First-principles data

[LDA] YScTa₂O₈ [C2, monoclinic]: distance from oxygen to the closest atom in its first coordination shell = 1.867 Å, longest O bond length in the first coordination shell = 1.955 Å